First-principles data

Crystal; Symmetry; Case; Functional; Remark; Result; expt.
cubic CaSn2 intermetallic; Fd-3m, #227; -; LDA (VWN); doubtful; average DOS within approximately ±0.2 eV of the Fermi level 0.236 states/eV per atom; -
IrPd3Al4; P4/mmm; -; WC; -; average DOS within approximately ±0.2 eV of the Fermi level 0.282 states/eV per atom; -
hexagonal FeGe; P6/mmm, #191; uniaxial strain ε = -1.2% along [1-100]; WC; -; "average DOS within approximately ±0.2 eV of the Fermi level 0.789 states/eV per atom; spin polarisation near the Fermi level -46.25 %; highest spin moment of any atom 1.527 μ_B"; unstrained FeGe (hexagonal, P6/mmm): ordered moment 1.7 μB (for Fe, neutron diffraction)
monoclinic PtPdIn intermetallic; C2/m, #12; under +3.6% shear between [010] and [001]; v2-sregTM; -; average DOS within approximately ±0.2 eV of the Fermi level 0.326 states/eV per atom; -
orthorhombic In4NAs3; Pmm2, #25; in the unit cell of In4NP3; optB88-vdW; -; average DOS within approximately ±0.2 eV of the Fermi level 0.045 states/eV per atom; -
Hf4IrAu; P4/mmm; +3% uniaxial strain along [001], other dimensions held; TPSS; -; average DOS within approximately ±0.2 eV of the Fermi level 0.528 states/eV per atom; -
L12 CrPd3; -; -; HSEsol; not the ground state; "average DOS within approximately ±0.2 eV of the Fermi level 1.002 states/eV per atom; spin polarisation near the Fermi level 66.66 %; highest spin moment of any atom 3.665 μ_B"; -
rhombohedral W4Mo3 intermetallic; R3m, #160; -; HSE06; -; average DOS within approximately ±0.2 eV of the Fermi level 0.365 states/eV per atom; -
trigonal Ti3TaIn2C2 (titanium tantalum indium carbide); P3m1, #156; -; BLYP; -; average DOS within approximately ±0.2 eV of the Fermi level 0.424 states/eV per atom; -
hexagonal Zr2N2Te; P6_3/mmc, #194; at 5 gigapascals; LDA; -; average DOS within approximately ±0.2 eV of the Fermi level 0.107 states/eV per atom; -
MgRhPdZn; F-43m; -; LDA; -; "average DOS within approximately ±0.2 eV of the Fermi level 0.308 states/eV per atom; average Fermi velocity 6.609 10⁵ m/s"; -
Ru2Al3; I4/mmm; -; PBEsol+SOC; -; average DOS within approximately ±0.2 eV of the Fermi level 0.282 states/eV per atom; -